Simulation summary

rev-vdW-DF2 gives ordered PbS$_{0.25}$Se$_{0.75}$ (Pmm2, orthorhombic) a crystal density of 7.949 g/cc, an average distance from each atom to its closest neighbor of 3.023 Å, an a-axis lattice constant of 4.323 Å, a b lattice parameter of 12.26 Å, a lattice parameter c of 4.326 Å and a mean nearest-neighbour (NN) distance of lead for a coordination number of 3 of 3.033 Å.
PBEsol predicts that Eu4SeSTe2 (P4/mmm) (1 + 1 superlattice) has a crystal density of 6.993 g/cc, an average distance from each atom to its closest neighbor of 3.031 Å, an a-axis lattice constant of 4.339 Å, a lattice parameter c of 12.29 Å, a mean nearest-neighbour (NN) distance of selenium for a coordination number of 6 of 3.103 Å and a mean nearest-neighbour (NN) distance of sulfur for a coordination number of 6 of 3.036 Å.
PBE gives ordered CuAl$_{0.5}$In$_{0.5}$O$_{2}$ (P3m1, trigonal) ((2,2) superlattice) a crystal density of 5.435 g/cc, an average distance from each atom to its closest neighbor of 1.953 Å, an a-axis lattice constant of 3.240 Å, a lattice parameter c of 22.37 Å, a mean nearest-neighbour (NN) distance of indium for a coordination number of 4 of 2.246 Å and a mean nearest-neighbour (NN) distance of aluminum for a coordination number of 4 of 1.876 Å.
r2SCAN predicts that ordered ZrMo$_{0.5}$W$_{0.5}$Ge$_{2}$Si$_{2}$ (Pmc2$_{1}$, orthorhombic) ((2,2) superlattice) has a crystal density of 7.634 g/cc, an average distance from each atom to its closest neighbor of 2.732 Å, an a-axis lattice constant of 4.722 Å, a b lattice parameter of 9.519 Å, a lattice parameter c of 8.373 Å and a mean nearest-neighbour (NN) distance of tungsten for a coordination number of 10 of 2.758 Å.
PBEsol predicts that BAlSbAs (Pc, monoclinic) ((2,2) superlattice) has a crystal density of 4.769 g/cc, an average distance from each atom to its closest neighbor of 2.243 Å, an a-axis lattice constant of 6.493 Å, a b lattice parameter of 7.649 Å, a lattice parameter c of 6.575 Å and an interaxial angle β in the conventional cell of 90.06 degrees.
PBEsol predicts that HfV2TiSi8 (Amm2) has a crystal density of 5.530 g/cc, an average distance from each atom to its closest neighbor of 2.475 Å, an a-axis lattice constant of 7.153 Å, a b lattice parameter of 3.501 Å, a lattice parameter c of 13.26 Å and a mean nearest-neighbour (NN) distance of vanadium for a coordination number of 10 of 2.591 Å.
PBEsol gives BeFeNiSi (F$\bar{4}$3m, cubic) a crystal density of 6.585 g/cc, an average distance from each atom to its closest neighbor of 2.316 Å, an a-axis lattice constant of 5.348 Å and a mean nearest-neighbour (NN) distance of nickel for a coordination number of 8 of 2.316 Å.
PBE gives Ta$_{2}$CuAgS$_{4}$ (P3m1, trigonal) ((1,1) superlattice) a crystal density of 7.894 g/cc, an average distance from each atom to its closest neighbor of 2.393 Å, an a-axis lattice constant of 3.365 Å, a lattice parameter c of 14.19 Å, a mean nearest-neighbour (NN) distance of copper for a coordination number of 4 of 2.316 Å and a mean nearest-neighbour (NN) distance of silver for a coordination number of 4 of 2.672 Å.